DFT results

| Formula | Symmetry | Case | Functional | Directional harmonic mean hole mass ⟨1/m_h*⟩⁻¹ [m₀] | Strain energy [meV per atom] | Average in-plane normal stress (+ tensile, − compressive) [GPa] | observed |
|---|---|---|---|---|---|---|---|
| ordered AlP₀.₇₅As₀.₂₅ | #38 | (001) biaxial strain, ε = +2% | DFT-PBE | 0.299 | 6.209 | 2.296 | - |
| 2H-SiC | - | (10-10) biaxial strain, ε = +2.4% | AM05 | 0.654 | 19.83 | 12.14 | unstrained SiC (6H, P63mc): hole mass 1 m_e |